Computed values

We ran r2SCAN meta-GGA on InAu2 (I4/mmm, no. 139) and found that its volume per atom is 19.4 A^3/atom.